DFT (r2SCAN) predicts that ordered Cs0.5Rb1.5KAs (P3m1) (under uniaxial strain of +2% in the [0001] direction) has a ⟨ε_⊥⟩ of -0.369 %. DFT (r2SCAN) predicts that ordered In0.5Ga0.5P0.5Sb0.5 (R3m) (under uniaxial strain of +1.2% in the [0001] direction) has a ⟨ε_⊥⟩ of -0.254 %. DFT (r2SCAN) gives Ru3Zr5 (P4/mmm) (under uniaxial strain of -1.5% in the [110] direction) a ⟨ε_⊥⟩ of 0.544 %. DFT (PBEsol) predicts that MnCo4Fe (P6/mmm) (under uniaxial strain of -2.4% in the [0001] direction) (remark: doubtful) has a ⟨ε_⊥⟩ of 0.266 %. DFT (r2SCAN) gives 15R-ZnS (R3m) (under uniaxial strain of -1.5% in the [1-100] direction) a ⟨ε_⊥⟩ of 0.438 %. HSE06+D3 gives BiTeF (P3m1) (under uniaxial strain of +1.6% in the [11-20] direction) a ⟨ε_⊥⟩ of -0.581 %. DFT (r2SCAN) gives AgSrO2 (P4/mmm) (under uniaxial strain of +1.6% in the [001] direction) a ⟨ε_⊥⟩ of -0.112 %. DFT (r2SCAN) gives B3PAsSb (P3m1) (+0.8% uniaxial strain along [0001]) a ⟨ε_⊥⟩ of -0.084 %.